First-principles data

| Crystal | Case | Theory | Remark | Computed band gap (counting any defect levels) [eV] |
|---|---|---|---|---|
| vacancy-compensated Ba-doped Pca2₁ ZrO2, Ba on 6.25% of cation sites and vacancies on 3.12% of O sites | stress-free, Zr30Ba2O62 SQS supercell, one configuration | r2SCAN meta-GGA | not checked against measurements | 4.18 |
| monoclinic (P21/c) Hf0.5Zr0.5O2 with Zn on 6.25% of the cation sites and compensating vacancies on 3.12% of the O sites | stress-free, one quasi-random Hf15Zr15Zn2O62 cell | HSE06 on r²SCAN+rVV10 geometries | not checked against measurements | 5.08 |